O dangling bond (backed by one Si) with added F near the interface of SiO2 on Si(001) (model 3), 5.4 Å into the amorphous SiO2 from interface 1 by DFT-HSE06 (remark: one site in one model; the passivant doesn't stay bonded at the defect; the defect moves or rebonds away from this site; this method missed its lab check) -> isotropic O-17 hyperfine coupling constant of the atom with the largest spin density, charge state -1 -42.4 MHz
near-interface O interstitial in the o-HfO2(100)/a-SiO2 stack, 0.1 Å into the orthorhombic HfO2 from interface 1, bonded to 1 Hf + 1 O at charge +1, bonded to 1 Hf + 1 Si at charge -2 by DFT-HSE06 (remark: one site in one model; this method missed its lab check) -> isotropic O-17 hyperfine coupling constant of the atom with the largest spin density, charge state +1 -49.6 MHz